monoclinic HfMoAs4 (space group Cm)
functional: r2SCAN
absorption cross section per particle volume (C_abs/V) for a small sphere immersed in water, 400 to 700 nm: 7.7 μm²/μm³
absorption cross section per particle volume (C_abs/V) for a small sphere immersed in water, 700 to 1350 nm: 2.5 μm²/μm³

AlB2-type CaSi2 (space group P6/mmm)
functional: r2SCAN
absorption cross section per particle volume (C_abs/V) for a small sphere immersed in water, 400 to 700 nm: 26 μm²/μm³
absorption cross section per particle volume (C_abs/V) for a small sphere immersed in water, 700 to 1350 nm: 4.8 μm²/μm³

monoclinic Y4Ni2InSn4 (space group C2/m)
functional: r2SCAN
absorption cross section per particle volume (C_abs/V) for a small sphere immersed in water, 400 to 700 nm: 14 μm²/μm³
absorption cross section per particle volume (C_abs/V) for a small sphere immersed in water, 700 to 1350 nm: 5.1 μm²/μm³

monoclinic TiRhCu (space group C2/c)
functional: r2SCAN
absorption cross section per particle volume (C_abs/V) for a small sphere immersed in water, 400 to 700 nm: 9.1 μm²/μm³
absorption cross section per particle volume (C_abs/V) for a small sphere immersed in water, 700 to 1350 nm: 3.6 μm²/μm³